DFT results

With r2SCAN on HSE06 geometries, we obtain for the F(i)–F(O) center in IGZO (InGaZnO4) (P2/m, monoclinic) (Ga and Zn ordered in rows, charge +2, spin 1, on the O site with 2 Ga and 2 Zn at a mean 1.99 Å, about C1 symmetry, nucleus: O with 1 Ga at 1.94 Å and 2 Zn at 2.05 Å, with the most spin) (remark: the defect's images may have set the spin's place; in a test radical the isotropic part was over 25% off the all-electron value) an isotropic ¹⁷O hyperfine coupling a of -41.2 MHz and an axial ¹⁷O hyperfine coupling b (A∥ = a + 2b) of -48.5 MHz.